When the reaction O-H* + MoO2Br2 → O-MoO2Br* + HBr on β-Si3N4(0001) surface terminated with 6.0 OH nm⁻² and 6.0 NH nm⁻² (surface cell area 1.50 nm²) is calculated with ωB97M-V//r²SCAN+rVV10 with a CCSD(T) cluster correction (remark: not checked against measurements; the slab has a lower form), the reaction energy to the adsorbed products, relative to the separated reactants is -0.18 eV, the ΔE_rxn (separated reactants → separated products) is 0.00 eV and the desorption energy of the gaseous by-product is 0.18 eV.

We ran r²SCAN+rVV10//rev-vdW-DF2 on dissociation of adsorbed cyclo[CH(O)CH2CH2CHCHCH2CH2CH] into cyclo[CCH2CH2CH(O)CHCH2CH2CH]* and H* on Rh(211) (remark: not checked against measurements; the slab's lower magnetic state isn't used) and found that its reaction energy with each species adsorbed separately is -0.23 eV.

When the reaction CuO(Cp)* → Cu(Cp)* + O* on Cu(111) is calculated with r²SCAN+rVV10//rev-vdW-DF2 (remark: this method puts whole depositions too far uphill), the reaction energy with each species adsorbed separately is 0.05 eV.

We ran r²SCAN+rVV10 on the reaction Br* + H* → HBr(g) (recombinative desorption) at the two atoms of one dimer (Si-Br and Si-H) on (001)-oriented Si with an otherwise Cl-saturated 2×1 surface reconstruction (cell area 2.36 nm²) (remark: not checked against measurements) and found that its reaction energy ΔE with the products at infinite separation is 3.11 eV, its reaction energy (to the adsorbed products, before desorption) is 2.46 eV and its desorption energy of the gas-phase product is 0.65 eV.

When the reaction [C4H6O2]H* + RuO4 → [C4H6O2]ORuO2(OH)* at a full inhibitor layer of butanoic acid (bound by nPrCOOH + OH* → C4H7O2* + H2O; 0.7 per nm²) on SiOCH model surface of methylated a-SiO2 (2.8 Si-CH3/nm², 1.4 OH/nm²) (surface cell area 1.45 nm²) is calculated with ωB97M-V//r²SCAN+rVV10 (remark: not checked against measurements; one patch of a glass that a learned potential made; the slab may have a lower form), the reaction energy to the adsorbed products, relative to the separated reactants is -2.25 eV.

We ran optB88-vdW//rev-vdW-DF2 on HCl* + O* → OH* + Cl* on the mixed aluminum–rhodium-terminated (110) surface of RhAl (remark: not checked against measurements) and found that its reaction energy with each species adsorbed separately is -1.05 eV.

We ran r²SCAN+rVV10 on the reaction O-H* + ZrCp(NMe2)3 → O-Zr(C5H5)(NMe2)2* + HNMe2 (first ligand exchange) on hydroxylated m-ZrO2(-111), OH_br density = 4.5 nm⁻² (br = bridging) (1.33 nm² supercell) (remark: not checked against measurements) and found that its ΔE_rxn from the separated reactants to the separated products is -2.23 eV, its energy of reaction from isolated reactants to isolated products, at the best site identified is -2.87 eV, its reaction energy from separated reactants to adsorbed products, before desorption is -2.50 eV and its desorption energy of the gaseous product is 0.27 eV.

When the reaction EtSH → C2H5S* + H* (by C-H scission; EtSH = ethanethiol) on clean Ru(0001) surface (surface cell area 1.01 nm²) is calculated with RPBE//r²SCAN+rVV10 (remark: not checked against measurements), the reaction energy with the products still adsorbed and the surface annealed, referenced to the separated reactants is -0.60 eV.

We ran rev-vdW-DF2 on r²SCAN+rVV10 geometries on the reaction Si-O + HCl → Si-Cl + H-O of one molecule with one Si-O bond in porous organosilicate glass (SiCOH) with a CH3:Si ratio of 2:3 (Si27C18O45H54 model) (scission of a representative 1.61 Å bond, with 4 O around the attacked silicon and 2 Si subtending 149° at the leaving oxygen) (remark: the same calculation in r2SCAN+rVV10 missed its lab check on reaction energies; the glass is a bond-switching model) and found that its reaction energy relative to the gas-phase molecule and the pristine glass (negative = exothermic) is 0.62 eV.

We ran r²SCAN+rVV10//rev-vdW-DF2 on the reaction SiCl3N(CH3)2* → N(CH3)2* + SiCl3* on Si-terminated IrSi(011) (axes b < a < c) (remark: not checked against measurements) and found that its reaction energy with each species adsorbed separately is -1.08 eV.

When the reaction BN* → B* + N* on Si-terminated tetragonal WSi2(112) is calculated with r²SCAN+rVV10//rev-vdW-DF2 (remark: not checked against measurements; the surface itself rearranges; an adsorbed atom has sunk below the surface), the reaction energy with each species adsorbed separately is 0.12 eV.

When the reaction MoO(PhEt)* → Mo(PhEt)* + O* on Mo(321) (PhEt: ethylbenzene) is calculated with r²SCAN+rVV10//rev-vdW-DF2 (remark: this method puts whole depositions too far uphill), the reaction energy with each species adsorbed separately is 0.07 eV.